Computed values

CdHg4Se3STe (C2221), +1% biaxial strain in the (010) plane / HSE06 / atomic volume 29.9 Å3/atom
KNaLiAg3P2 (R3m) / MS2 / calculated minimum direct energy gap 0.609 eV